Computed values

The (110) facet of ZnAgTi4 (P4/mmm, no. 123) (8.3 Å thick film) was studied in DFT-PBEsol, where its surface energy equals 2.11 J/m². Within DFT-HSE06, the (001) facet of MoNb2Ti4 (P-1, no. 2) (6.0 Å thick film) (remark: doubtful: it includes the strain energy of another functional's geometry) is found to have a surface energy of 2.29 J/m². Within LAK, the (001) facet of ordered In0.5Al0.5Se (C2/c, no. 15) (22.1 Å thick film) (remark: doubtful: it includes the strain energy of another functional's geometry) is found to have a surface energy of 0.43 J/m². Within DFT-PBEsol, the (110) facet of Nb2Ti2CN3 (P4/mmm, no. 123) (6.5 Å thick film) is found to have a surface energy of 1.56 J/m². The (010) surface of SnBiSe3 (P21/m) (4.0 Å film) was studied in WC (remark: doubtful: it includes the strain energy of another functional's geometry), where its surface energy equals 0.39 J/m². Within PET-MAD-S 1.6 (machine-learned potential), the (110) facet of Ir2HfMg (P4/mmm, no. 123) (11.4 Å thick film) is found to have a surface energy of 2.15 J/m². Within DFT-PBEsol, the (100) facet of Nb2TiGe2 (P4/mbm, no. 127) (6.7 Å thick film) is found to have a surface energy of 2.64 J/m². The (100) facet of CoHfSi3 (Cmmm, no. 65) (7.6 Å thick film) was studied in HISS (remark: doubtful: it includes the strain energy of another functional's geometry), where its surface energy equals 2.19 J/m². Within vdW-DF3-opt1, the (100) facet of Pd8Mg (I4/mmm, no. 139) (16.5 Å thick film) (remark: doubtful: it includes the strain energy of another functional's geometry) is found to have a surface energy of 2.07 J/m². Within DFT-HSE06, the (10-10) facet of Al3PdIr2Zr3 (P-62m, no. 189) (12.3 Å thick film) (remark: doubtful: it includes the strain energy of another functional's geometry) is found to have a surface energy of 2.32 J/m². Within DFT (LDA), the (110) surface of HfTaC2 (P4/nmm) (11.3 Å film) (remark: doubtful: it includes the strain energy of another functional's geometry) is found to have a surface energy of 2.06 J/m². Within DFT-r2SCAN, the (110) facet of AlCu2Ag (P4mm, no. 99) (6.5 Å thick film) is found to have a surface energy of 1.23 J/m². Within MS-PBEl, the (10-10) surface of AlGeO3 (P-31m) (12.6 Å film) (remark: doubtful: it includes the strain energy of another functional's geometry) is found to have a surface energy of 1.25 J/m². Within DFT-r2SCAN, the (100) facet of AlZn2Au2 (Cmc2_1, no. 36) (8.7 Å thick film) is found to have a surface energy of 1.12 J/m². Within DFT-HSE06, the (110) facet of SrNaAs (F-43m, no. 216) (7.6 Å thick film) is found to have a surface energy of 0.56 J/m². Within DFT-PBEsol, the (010) facet of RuB (Immm, no. 71) (4.9 Å thick film) is found to have a surface energy of 3.38 J/m². The (010) facet of FeSr2O3 (Immm, no. 71) (7.6 Å thick film) was studied in HISS (remark: doubtful: it includes the strain energy of another functional's geometry), where its surface energy equals 1.02 J/m². Within PET-OMat-S (machine-learned potential), the (010) facet of Sn2AuPdLa (P2_1/m, no. 11) (9.2 Å thick film) is found to have a surface energy of 0.76 J/m². Within DFT-HSE06, the (11-20) surface of BaPdNiZn (R3m) (6.5 Å film) (remark: doubtful: it includes the strain energy of another functional's geometry) is found to have a surface energy of 0.83 J/m². Within DFT-HSE06, the (110) surface of IrRh (Pmmn) (4.4 Å film) (remark: doubtful: it includes the strain energy of another functional's geometry) is found to have a surface energy of 2.51 J/m². Within EAM (force field), the (100) facet of AuPt (Cmmm, no. 65) (9.7 Å thick film) is found to have a surface energy of 1.63 J/m². The (001) facet of Rh4Ir5 (I4/mmm, no. 139) (3.8 Å thick film) was studied in DFT-HSE06 (remark: doubtful: it includes the strain energy of another functional's geometry), where its surface energy equals 3.00 J/m². The (100) facet of Ru2LaGeN (Cmcm, no. 63) (5.9 Å thick film) was studied in DFT-PBEsol, where its surface energy equals 1.88 J/m². The (010) facet of Zn5PtY6 (Cmmm, no. 65) (7.4 Å thick film) was studied in DFT-PBEsol, where its surface energy equals 1.24 J/m². The (101) facet of NiRu4Y5 (P4/mmm, no. 123) (9.9 Å thick film) was studied in DFT (LDA) (remark: doubtful: it includes the strain energy of another functional's geometry), where its surface energy equals 2.25 J/m². The (110) surface of La4PdAg3 (P4/mmm) (7.9 Å film) was studied in DFT-r2SCAN, where its surface energy equals 0.83 J/m². The (11-20) facet of Al2CeGe2 (P-3m1, no. 164) (8.5 Å thick film) was studied in MS-PBEl (remark: doubtful: it includes the strain energy of another functional's geometry), where its surface energy equals 0.94 J/m². Within DFT-PBEsol, the (001) facet of TiBaO3 (C2/m, no. 12) (12.1 Å thick film) is found to have a surface energy of 0.66 J/m². Within DFT-HSE06, the (100) facet of Ga2Ni2Sr (P4/nmm, no. 129) (4.2 Å thick film) (remark: doubtful: it includes the strain energy of another functional's geometry) is found to have a surface energy of 0.83 J/m². The (001) facet of In2Ag2Au3 (P-1, no. 2) (13.2 Å thick film) was studied in WC (remark: doubtful: it includes the strain energy of another functional's geometry), where its surface energy equals 1.06 J/m². Within DFT-HSE06, the (11-20) surface of CaAg2S2 (P-3m1) (6.2 Å film) is found to have a surface energy of 0.63 J/m². The (10-10) facet of Mo7Ta (R-3m, no. 166) (5.1 Å thick film) was studied in HSE12s (remark: doubtful: it includes the strain energy of another functional's geometry), where its surface energy equals 3.37 J/m².